{"compound": "transition state 2 for aqueous-phase rupture of the Si–O bond by F⁻ in a Si(OSiH₃)(OH)₂-OSiH₃ cluster representing SiO₂", "system": "4 further explicit waters, etchant at 1 mol/L, associative path; at this point: Si-O breaks", "method": "ωB97M-V/SMD//B3LYP-D4", "Wiberg bond order between the central Si and the leaving O": 0.19, "charge of the central Si in Knizia's intrinsic atomic orbital scheme [e]": 1.95, "q_IAO(leaving O) [e]": -1.04}